DFT results

α-cristobalite SiO2(101) with 4.9 single silanols per nm², C atom (in C2H6AlO; bonded to 2 H, C and Al) of the adsorbed product of the step O-AlEt2* + H2O → O-AlEt(OH)* + C2H6 (earlier: AlEt3 monomer binds at O-H and loses Et as C2H6), coverage 0.61 per nm² / r2SCAN on r2SCAN+rVV10 geometries (remark: the product may have lower forms) / net Bader charge of the carbon atom in the ground state: -0.68 e / QTAIM charge of C in the presence of the core hole, including the hole's charge: -1.32 e / gain in QTAIM electron population of the adsorbate due to the core hole (exaggerates the charge transfer): 0.09
(2×2)-O/Ru(0001) (0.25 ML, hcp hollow), C atom (bonded to 3 H and Al, and to Ru of the surface) of intact adsorbed AlMe3, adsorbed at an areal density of 0.99/nm² / r2SCAN on r2SCAN+rVV10 geometries (remark: partly dissociated, with a bond stretched by over 18%; at best metastable, as a reacted form is lower) / net Bader charge of the carbon atom in the ground state: -0.54 e / QTAIM charge of C in the presence of the core hole, including the hole's charge: -1.31 e / gain in QTAIM electron population of the adsorbate due to the core hole (exaggerates the charge transfer): 0.58
monoclinic HfO2 in P2_1/c, #14, C_O-C_O pair, charge -2, on the O site with 4 Hf at 2.14 to 2.25 Å and the O site with 3 Hf at 2.04 to 2.14 Å, atom: C with 1 C at 1.55 Å and 4 Hf at 2.10 to 2.72 Å, part of the defect / r²SCAN / net Bader charge on C in the ground state: -1.35 e
clean Mo(110), C atom (in C8H24N4Ta; bonded to 3 H and N; one of 8 alike) of the adsorbed product of the step Ta(NMe2)5 → Ta(NMe2)4* + NMe2*, adsorbed at an areal density of 0.89/nm² / r2SCAN on r2SCAN+rVV10 geometries (remark: the product may have lower forms; the hole is probably overscreened in this small cell; a charge-transfer final state, so the main line may lie higher) / QTAIM charge of C in the presence of the core hole, including the hole's charge: -0.78 e / gain in QTAIM electron population of the adsorbate due to the core hole (exaggerates the charge transfer): 0.87
clean Si(100)-p(2×2) surface with asymmetric dimers, C atom (in C2H5S; bonded to 2 H, C and S) of reacted EtSH (split into C2H5S (on Si) and H (on Si)), adsorbed at an areal density of 0.85/nm² / r2SCAN on r2SCAN+rVV10 geometries (remark: other products may be lower) / net Bader charge of the carbon atom in the ground state: -0.06 e / QTAIM charge of C in the presence of the core hole, including the hole's charge: -1.06 e / gain in QTAIM electron population of the adsorbate due to the core hole (exaggerates the charge transfer): 0.25